First-principles data

Within r²SCAN+rVV10, polar o-phase (Pca21) Hf0.5Zr0.5O2(001) with RuAl(110) top and bottom contacts shorted together (8 cation planes thick, ordered alloy, CsCl-type RuAl strained to fit the film, abrupt single-domain model, polarization counted from cubic fluorite, with 1/2 O removed and 1/2 N added for each outermost cation at its top interface, polarized away from the top interface) (remark: not checked against measurements) is found to have a polarisation along the film normal at mid-thickness as a proportion of its bulk value of 100 %. The reaction O-H* + InMe3 → O-InMe2* + CH4 (first ligand exchange) on hydroxylated m-ZrO2(001) with 7.5 bridging OH per nm² (simulation cell of area 1.07 nm²) was studied in r²SCAN+rVV10, where its saddle-point distance R(H···C) of the bond formed in the reaction equals 1.39 Å, its saddle-point distance R(In···O) of the bond formed in the reaction equals 3.14 Å, its TS bond length of the scissile O-H bond equals 1.24 Å, its TS bond length of the scissile In-C bond equals 2.44 Å and its TS imaginary frequency (lower bound) equals 1077 cm⁻¹. Within hybrid DFT (HSE06), a Ge dangling bond (backed by three Ge) near the interface of GeO2 on Ge(111) (0.8 Å into the Ge from interface 2) (remark: one site in one model; one charge is only metastable; this method failed its lab check on Si and SiC) is found to have a vertical transition level relative to the Ge valence band maximum, q = +1 → 0 of 0.09 eV, a Franck-Condon shift in the final state of the +1 → 0 charge transition of 0.29 eV, a vertical transition level relative to the Ge valence band maximum, q = 0 → +1 of -0.46 eV, a Franck-Condon shift in the final state of the 0 → +1 charge transition of 0.25 eV and a ΔQ between the relaxed geometries of charge states +1 and 0 of 4.3 amu^½ Å. Within LC-ωPBE-D3(BJ)/SMD//B3LYP-D4, NH3-induced Si–Si bond breaking in the water-solvated silicon model cluster SiH3-SiH3 (3 more waters included explicitly, 1 mol dm⁻³ etchant, proceeds directly with no adduct) (remark: this method missed its lab check) is found to have a Gibbs free energy of Int-1 referenced to reactants at infinite separation, after bond cleavage with a new group on the center, T = 25 °C of 144.9 kJ mol⁻¹, a G(INT2) − G(separated reactants) at 25 °C (bond broken, new group on the center) of 125.6 kJ mol⁻¹ and a G(TS3, 2 H transfers) − ΣG(isolated reactants) at 25 °C of 121.7 kJ mol⁻¹. Os incorporated on the Ga sublattice (Os_Ga) in wurtzite gallium mononitride (charge +2, spin 1/2, about Cs symmetry, nucleus: N with 1 Os at 1.88 Å and 3 Ga at 2.02 to 2.06 Å, 1.88 Å from the atom with the most spin, mean of 2 alike) was studied in hybrid DFT (HSE06), where its ¹⁴N A-tensor eigenvalue of smallest magnitude equals -3.72 MHz, its ¹⁴N HFC principal value Aii (second largest in magnitude) equals -4.63 MHz, its principal ¹⁴N hyperfine coupling constant of largest magnitude equals 8.51 MHz and its core contribution to A_iso(¹⁴N) equals -3.14 MHz. Be migration by the interstitial mechanism in TaN (P-62m) was studied in DFT (r2SCAN), where its QTAIM charge of Be in the ground-state configuration equals 1.01 e, its Be magnetic moment in the lowest-energy configuration equals 0 μB, its relaxation volume in the lowest-energy state equals 8.6 Å³ and its shortest Be-N distance in the lowest-energy state equals 1.60 Å. An O atom (bonded to 3 In and 1 Zn; 3.39 Å from the defect) at interstitial H (charge -1; as a hydroxyl; nearest metals Zn at 2.4 Å, Zn at 2.4 Å, In at 2.6 Å, In at 2.7 Å and Zn at 2.7 Å) in amorphous indium zinc oxide with an atomic In:Zn ratio of 1:2 was studied in HSE06 on r²SCAN geometries (remark: such values missed their lab check; a learned potential made the glass; it may ionize in a larger cell; metals trap two of the electrons, and in HSE06 such forms are almost never as stable as charge +1; includes a lasting rearrangement of the glass; the sign means little, as η is near 1), where its oxygen-17 quadrupolar coupling C_Q equals 2.32 MHz. Within DFT (r2SCAN), the V impurity at the Mo(110)/bcc-Ta(110) coincidence-site-lattice interface (most stable site, solute coverage 1 per 0.63 nm², surface-cell ratio 9:8, rotation angle 19.5°, Ta strain 1.1% and 1.1%) (remark: an idealized interface, with no sites tried inside the Ta; an atom of the conductor has entered the other material) is found to have a closest V-Mo separation at the solute atom of 2.69 Å, a Bader charge of solute V of 0.74 e, a magnetic moment of the V solute (Hirshfeld) of 0.00 μB and a V solute Voronoi volume of 15.3 Å³. Within rev-vdW-DF2, the band of the bend of OH bonded to In and Zn (the higher in wavenumber of 2 such; one mode per cell) at the reacting site before the step O-H* + O-SiH2(NEt2)* → (O)2SiH2* + HNEt2 (earlier: SiH2(NEt2)2 binds at O-H and loses NEt2 as HNEt2) on amorphous InGaZnO4 with 6.9 OH per nm² (1.2 nm² cell) (remark: such values missed their lab check in r2SCAN+rVV10; one small patch, and a learned potential made the glass) is found to have a harmonic normal-mode frequency of 892 cm⁻¹. Within PBEsol on rescaled r²SCAN geometries, an isolated [100] nanowire with a diameter of 0.83 nm, made of AlOs (Pm-3m) (12-atom Al6Os6 repeat unit) (remark: functionals differ widely on its moments; its moments gain little, and may vanish with more k-points) is found to have an electronic density of states at the Fermi energy, N(EF) of 0.923 states/(eV atom). The complex formed by a Ga substitutional and Cr in an interstitial position (Ga_Si–Cr_i) in elemental silicon-I (charge 0, spin 5/2, about C3v symmetry, nucleus: Ga with 4 Si at 2.33 to 2.47 Å and 1 Cr at 2.51 Å, part of the defect, 2.51 Å from the atom with the most spin) was studied in r²SCAN on HSE06 geometries, where its Voronoi spin population of the atom equals 0.068 electrons. the gas-phase protolysis MoF5 + H2O2 → Mo(OOH)F4 + HF was studied in ωB97M-V//ωB97X-D3(BJ) (remark: this method missed its lab check on transition metals' reaction enthalpies), where its reaction enthalpy ΔHr (298 K) equals -13.0 kJ mol⁻¹, its ΔG of reaction at 100 °C and 1 bar equals -1.8 kJ mol⁻¹, its ΔG of reaction at 200 °C and 1 bar equals 0.6 kJ mol⁻¹, its ΔG of reaction at 300 °C and 1 bar equals 2.8 kJ mol⁻¹ and its ΔG of reaction at 400 °C and 1 bar equals 4.8 kJ mol⁻¹. Ru-substituted 2H-MoSe2 (P63/mmc, 4.17% of Mo replaced, N_Ru = 6.7×10²⁰ cm⁻³) (bulk layered crystal, periodic neutral dopants, undoped r2SCAN+rVV10 lattice, site symmetry mm2, no SOC) was studied in LAK on r²SCAN+rVV10 geometries (remark: not checked against measurements; another form is close in energy, and other methods may prefer it), where its dopant-induced shift of the lowest CBM sublevel equals -0.207 eV, its unfolded spectral weight of the lowest component of the split conduction band minimum equals 16 %, its change in energy on doping of the second-lowest level arising from the conduction band edge splitting equals -0.089 eV, its spectral weight of the second-lowest level of the split conduction band edge equals 18 %, its ΔE on doping (3rd-lowest sublevel of the split CB edge) equals 0.007 eV and its SW of the third-lowest conduction-band-edge sublevel equals 41 %. Within r²SCAN+rVV10, a gain peak (mostly the antisymmetric deformation of CH3 bonded to C) in the infrared difference spectrum (after less before, reacting groups only, field normal to the surface, 20 cm-1 line width) of the step Ge-H* + Hf(NEtMe)4 → Ge-NEtMe* + HfH(NEtMe)3 on Ge(100)-(2×1), with one H on each dimer atom (1.3 nm² cell) (remark: not checked against measurements; the product may have lower forms) is found to have an integrated absorption intensity A gained per cell, as for one IR line of equal height of 3.9 km/mol. Within detailed balance with unit sticking on RPBE//rev-vdW-DF2, Al(CH3)ClI adsorbed on Al-terminated D023-ZrAl3(110) (remark: the same calculation in rev-vdW-DF2 missed its lab check on binding energies; some starts fell apart, so it may be short-lived) is found to have a lg(k_des/s⁻¹) at T = 200 °C of 6.2, a lg(k_des/s⁻¹) at T = 300 °C of 8.1 and a lg(k_des/s⁻¹) at T = 400 °C of 9.4. Within LDA on r²SCAN+rVV10 geometries, a free-standing (010) slab of polar orthorhombic (Pca21) HfO2 with 6 cation layers (polar axis c, 2×1 cell, bare, doped with 1 Ti for Hf per 53 Å² cell, dopants in the outermost cation layer at the face with the higher vacuum level before doping) (remark: the same calculation in r2SCAN+rVV10 missed its lab check) is found to have a Ti seg. energy vs. mid-film position (favorable when negative) of -0.751 eV per Ti. Within rev-vdW-DF2, an ordered monolayer of the thiol C12H10S (R-SH → RS* + ½ H2, R = biphenyl-4-yl) on bare Ni(111) (3.21 molecules per nm², 1 per cell) (remark: not checked against measurements; uncertain by about 0.2 μB) is found to have a ΔM_spin of the FM slab upon adsorption of -0.7 μB per molecule. Within PBE0-D3(BJ)//ωB97X-D3(BJ), the gas-phase oxidative addition IrCp(CO) + HBr → IrHCpBr(CO) (remark: the same calculation in ωB97M-V missed its lab check on activation energies; strong spin-orbit coupling is left out) is found to have an enthalpy of activation at 298 K (triplet pathway, from separated reactants) of -37.4 kJ mol⁻¹. Within G0W0@ωB97X-D3(BJ)//ωB97X-D3(BJ), gaseous BBr3(thf) (name: tribromo(tetrahydrofuran)boron) is found to have an ionisation energy of occupied level 1, counted from the highest, degenerate levels grouped of 9.4 eV, an ionisation energy of occupied level 2, counted from the highest, degenerate levels grouped of 9.8 eV, an ionisation energy of occupied level 3, counted from the highest, degenerate levels grouped of 10.4 eV, an ionisation energy of occupied level 4, counted from the highest, degenerate levels grouped of 10.7 eV, an ionisation energy of occupied level 5, counted from the highest, degenerate levels grouped of 11.9 eV and an ionisation energy of occupied level 6, counted from the highest, degenerate levels grouped of 12.5 eV. The complex formed by Mg incorporated on the Zn sublattice and Li in an interstitial position (Mg_Zn–Li_i) in wurtzite zinc monoxide (charge +1, Cs symmetry, local vibrational mode: the 3rd highest of 5, in a phonon gap) was studied in PBEsol at r²SCAN's lattice (remark: its lab check passed, but had no case like this), where its mode frequency (harmonic) equals 303 cm⁻¹. The reaction Ge-Se + HBr → Ge-Br + H-Se of one molecule with one Ge-Se bond in GeSe2 in non-crystalline form (attack at the Ge of one GeSe4 unit, 2.36 Å bond taken as typical, leaving Se shared by 2 Ge with a bridging angle of 102°) was studied in PBE0-D3(BJ) on r²SCAN+rVV10 geometries (remark: not checked against measurements; a learned potential made the glass), where its E(pre-reaction complex) − E(empty glass) − E(free molecule) equals 0.46 eV. An O atom (bonded to 4 Zn; 2.61 Å from the defect) at an O vacancy holding two H (charge 0; as two H on metals; the missing O was bonded to 4 Zn; nearest metals Zn at 1.8 Å, Zn at 2.1 Å, Zn at 2.4 Å, Zn at 2.8 Å and Ga at 3.4 Å) in amorphous multicomponent oxide with In, Ga and Zn cations in a mole ratio of 1:3:6 was studied in DFT (r2SCAN) (remark: such values missed their lab check; a learned potential made the glass), where its oxygen-17 quadrupolar coupling C_Q equals 1.82 MHz and its EFG asymmetry parameter η equals 0.56. Within r²SCAN+rVV10, the reaction HBr(g) → HBr(surface, split or whole) on initially bare anatase TiO2(001), after adsorbing 7.0 HBr per nm² (1.28 nm² cell) (remark: not checked against measurements; a rebuilt layer, which a real surface needn't reach; the starting surface has a lower form) is found to have a mean reaction energy between zero coverage and this coverage of -1.29 eV and a coverage-averaged reaction energy, 5.5 nm⁻² → this coverage of -0.30 eV. The complex formed by La incorporated on the Hf sublattice and W incorporated on the Hf sublattice (La_Hf–W_Hf) in monoclinic hafnium dioxide (charge 0, spin 1/2, about C1 symmetry, nucleus: O with 1 W at 2.08 Å and 3 Hf at 2.18 to 2.29 Å, 2.08 Å from the atom with the most spin) was studied in PBEsol on HSE06 geometries, where its a_iso(¹⁷O) equals 0.46 MHz, its A_dip(¹⁷O) (A∥ = A_iso + 2A_dip) equals -4.27 MHz, its ¹⁷O nuclear quadrupole coupling e²Qq/h equals -2.16 MHz and its Voronoi spin population of the atom equals 0.035 electrons. interstitial Zr in a-SiN:H with 20 at.% H (defect charge 0, ensemble average over cells) was studied in DFT (r2SCAN) (remark: the glass is a bond-switching model; a saddle is unconfirmed), where its Bader atomic charge of Zr at the TS of the hop equals 2.21 e, its total magnetic moment at the transition state of migration equals 0.0 μB, its dNN(Zr) at the migration transition state equals 1.83 Å and its strain energy of the glass at the transition state of migration equals 12.14 eV. A Ga atom (bonded to 5 O; 3.56 Å from the defect) at an O vacancy holding two H (charge 0; as two H on metals; the missing O was bonded to 2 In and 1 Zn; nearest metals Zn at 2.0 Å, In at 2.1 Å, Zn at 2.9 Å, In at 3.1 Å and Zn at 3.4 Å) in amorphous multicomponent oxide with In, Ga and Zn cations in a mole ratio of 2:1:2 was studied in HSE06 on r²SCAN geometries (remark: such values missed their lab check; a learned potential made the glass; includes a lasting rearrangement of the glass), where its ⁷¹Ga quadrupolar coupling constant C_Q equals -24.1 MHz. aqueous Si-N acid hydrolysis of SiF3-N(SiH3)2 (SiN cluster model) with H3O⁺ (microsolvated by 4 extra waters, 1 mol/L etchant, associative route) was studied in ωB97M-V/SMD//B3LYP-D4 (remark: this method missed its lab check; probably too high, as the hydronium must stay beside the bond), where its product complex (PC) electronic energy relative to infinitely separated reactants equals -81.6 kJ mol⁻¹. Within DFT (r2SCAN), an In atom (bonded to 5 O; 3.07 Å from the defect) at an O vacancy holding two H (charge +2; as one H on metal and a hydroxyl; the missing O was bonded to 3 In; nearest metals In at 1.9 Å, In at 2.2 Å, In at 2.7 Å, In at 3.1 Å and In at 3.3 Å) in amorphous In-Zn oxide (In:Zn = 5:1) (remark: not checked against measurements; a learned potential made the glass; without the cell's charged background, about 0.2 eV higher per unit of positive charge; with the core hole its sign may differ) is found to have an In 1s binding energy shift without final-state effects, relative to the In average in the defect-free film of 0.05 eV and an In 1s BE shift (initial state only, same atom, defective minus pristine) of 0.00 eV. one Zn atom on free-standing monolayer 1H-MoTe2 with one Te vacancy in the upper face was studied in RPBE on r²SCAN+rVV10 geometries (remark: not checked against measurements; assumes that the spin changes freely), where its Ea for penetration of the sheet from above, from the landing site equals 2.74 eV and its ΔE‡ for upward passage through the sheet, relative to the landing site on the lower face equals 1.88 eV. the aqueous oxidation of the Si-Si bond of Si(SiH3)(OH)2-SiH3 (a cluster model of silicon) by H2O2 (2 further explicit waters, etchant at 1 mol/L, multistep oxidation) was studied in ωB97M-V/C-PCM//B3LYP-D4 (remark: this method missed its lab check), where its Gibbs energy change ΔG for forming the prereaction complex from the separated reactants at 25 °C equals 18.0 kJ mol⁻¹, its ΔG for forming the first intermediate, an adduct, from the separate reactants at 25 °C equals 90.8 kJ mol⁻¹, its relative free energy at 25 °C of the adduct formed as the second intermediate, with the sum of the isolated reactants set to zero equals 41.8 kJ mol⁻¹, its relative Gibbs free energy G_rel of TS3 versus separated reactants, Si-O formation, Si-Si and O-O bond breaking and H transfer, 25 °C equals 82.8 kJ mol⁻¹ and its relative Gibbs energy of the post-reaction complex (25 °C, separated reactants as zero) equals -539.4 kJ mol⁻¹. Within RPBE at r²SCAN's lattice, the complex formed by an O monovacancy and H in an interstitial position (V_O–H_i) in wurtzite beryllium monoxide (P63mc) (charge -1, Cs symmetry, local vibrational mode: the highest of 3) is found to have a mode frequency (harmonic) of 2348 cm⁻¹. An ordered alloy with Sb substituting for 1 of 16 Mo atoms in molybdenum (Mo) (Im-3m) (uncharged Mo15Sb ordered cell, symmetry Pm-3m, pulled along [100] under uniaxial stress) was studied in DFT (r2SCAN), where its dilatation at 13.7% applied strain in tension equals 4.6 %, its dilatation at 15% applied strain in tension equals 4.7 % and its dilatation at 17.5% applied strain in tension equals 4.6 %.